Calculated properties

When In2Al2NP3 (space group Amm2) is calculated with DFT (LDA), the calculated band gap is 0.0 eV.
We ran HSE12s on Ta2SiP (space group No. 99) and found that its calculated band gap is 0.0 eV.
We ran DFT (r2SCAN) on Cu4TiS4 (space group I-42m) and found that its calculated band gap is 1.6 eV.
We ran vdW-DF-cx on HfAl5 (space group No. 65) (uniaxial [001] strain of +2%, laterally clamped) and found that its calculated band gap is 0.0 eV.